1. a-InGaZnO (In:Ga:Zn = 1:4:1), Ga atom (neighbours O at 1.77, 1.80 and 1.82 Å; nearest metal Zn at 3.12 Å; 2.39 Å from the defect) at an O vacancy (charge +2; the missing O was bonded to 1 In, 1 Ga and 1 Zn; nearest metals Ga at 2.4 Å, Zn at 2.6 Å, In at 2.6 Å, Ga at 2.8 Å and Ga at 2.9 Å): r2SCAN meta-GGA (remark: such values missed their lab check; a learned potential made the glass) gallium-71 quadrupolar coupling C_Q 62.4 MHz, η (EFG) 0.22
2. a-Ga2O3, Ga atom (bonded to 4 O; 3.52 Å from the defect) at interstitial H (charge -1; as a hydroxyl; nearest metals Ga at 2.4 Å, Ga at 2.6 Å, Ga at 2.6 Å, Ga at 2.7 Å and Ga at 2.8 Å): r2SCAN meta-GGA (remark: such values missed their lab check; a learned potential made the glass; metals trap two of the electrons; includes a lasting rearrangement of the glass) gallium-71 quadrupolar coupling C_Q -17.8 MHz, η (EFG) 0.10
3. amorphous Ga-Zn oxide (Ga:Zn = 5:1), Ga atom (bonded to 5 O; 3.54 Å from the defect) at an O vacancy (charge 0; the missing O was bonded to 3 Ga and 1 Zn; nearest metals Ga at 1.4 Å, Ga at 1.8 Å, Zn at 2.6 Å, Ga at 2.8 Å and Ga at 3.5 Å): HSE06 on r2SCAN geometries (remark: such values missed their lab check; a learned potential made the glass; includes a lasting rearrangement of the glass) gallium-71 quadrupolar coupling C_Q 21.6 MHz
4. a-GaZnO (Ga:Zn = 2:1), Ga atom (bonded to 5 O; 3.49 Å from the defect) at an O vacancy holding one H (charge -1; as H on metal; the missing O was bonded to 3 Ga; nearest metals Ga at 1.2 Å, Ga at 1.8 Å, Ga at 2.8 Å, Ga at 2.9 Å and Zn at 3.5 Å): HSE06 on r2SCAN geometries (remark: such values missed their lab check; a learned potential made the glass; metals trap two of the electrons) gallium-71 quadrupolar coupling C_Q 9.4 MHz
5. a-InGaO (In:Ga = 1:2), Ga atom (bonded to 4 O at 1.80 to 1.87 Å) (the lower in coupling of 2 such), non-defective cell, melt-quench realization 8: LAK on r2SCAN geometries (remark: such values missed their lab check; a learned potential made the glass) gallium-71 quadrupolar coupling C_Q 13.3 MHz
6. a-InGaO (In:Ga = 1:5), Ga atom (bonded to 4 O; 2.72 Å from the defect) at interstitial H (charge +1; as a hydroxyl; nearest metals Ga at 2.3 Å, In at 2.6 Å, Ga at 2.7 Å, In at 2.9 Å and In at 2.9 Å): r2SCAN meta-GGA (remark: such values missed their lab check; a learned potential made the glass; the sign means little, as η is near 1) gallium-71 quadrupolar coupling C_Q -23.3 MHz, η (EFG) 1